r2SCAN run on Mg8NiAl15O32 (R-3m) (remark: the magnetic order is undecided) finished: largest atomic moment = 0.83 μB, magnetisation = 0.02 T, lead of parallel spins over the best other order = 0.0 meV per magnetic atom
r2SCAN run on BaAu4Zn6 intermetallic (P-6m2), (11-22)-oriented surface finished: work function = 3.54 eV
HSE06 run on Ag3AsSe4 (Pmn21) finished: theoretical band gap = 0.77 eV
r2SCAN run on NdPtSb (P63mc) finished: formation energy = -1.26 eV per atom
HSE06+D3 run on DySeF (Pnma) (remark: 4f moments left out) finished: net magnetic moment = 0.00 μB per atom
r²SCAN+rVV10 run on Na24Er7YBr48 (P-1) finished: density = 4.13 g/cm³, energy above competing phases = 7 meV/atom
r²SCANh run on Zn16HfTi7O32 (zinc hafnium titanium oxide) (C2/m) finished: formation energy = -2.39 eV per atom
HSE06 run on orthorhombic strontium hafnium oxide (Pnma) finished: volume = 13.7 Å³ per atom
r2SCAN run on bcc elemental iron (Im-3m) finished: shear modulus = 66 GPa, Young's modulus = 177 GPa [experiment: shear modulus = 83 GPa (298 K), Young's modulus = 206 GPa (ferrite)]
r2SCAN run on Sc7Sb2Te2 (Imm2) finished: bulk modulus = 72 GPa
r2SCAN run on Mn2Ti3O8 (manganese titanium oxide) (C2/m) finished: density = 4.35 g/cm³, energy above competing phases = 41 meV/atom, cohesive energy = 6.23 eV/atom
r²SCAN+rVV10 run on Fe2ThSiC (Cmcm) finished: shear modulus = 92 GPa, Young's modulus = 228 GPa
r²SCAN+rVV10 run on GaCu2BSe4 (I-4) finished: volume = 19.1 Å³ per atom
r2SCAN run on Ga7Sn8WF40 (gallium tin tungsten fluoride) (P-1) finished: formation energy = -2.63 eV per atom
r2SCAN run on L12 scandium trialuminide(110) surface finished: surface energy = 1.56 J/m²
r2SCAN run on Ag3C2O6(100) surface (P-1) finished: surface energy = 0.22 J/m²
r2SCAN run on Gd3Si2O8Br (Ima2), neutral Si vacancy finished: change of the net moment by a vacancy = 0.00 μB
r2SCAN run on Ca2Zn15Al2 intermetallic (R-3m), (10-11)-oriented surface finished: adsorption energy of whole N2 in r2SCAN = -0.27 eV
r2SCAN run on Sr7Ge3O2 (Cmmm) finished: formation energy = -1.32 eV per atom
r²SCAN+rVV10 run on CdHg2Te2S (Cmc21), Cu interstitial finished: volume that one added Cu atom takes up = 16.5 Å³, change of the cell's net moment with one Cu atom added = 0.00 μB
a fit to the RPA's screening (on r²SCAN's bands) run on Mg2HgSe3 (magnesium mercury selenide) (Cmc21) finished: inverse range of the screening = 1.15 Å⁻¹
the study of a defect (r²SCAN+rVV10, along one configuration coordinate) run on HgZn3Se4 (mercury zinc selenide) (Pmn21), vacant Zn site finished: defect's Huang-Rhys factor = 101.9
r2SCAN run on ScWB3 (Cmcm), (101) surface finished: work function = 4.05 eV
r²SCANh run on AlGa15Mg8Si8As32 (I-4) finished: volume = 23.0 Å³ per atom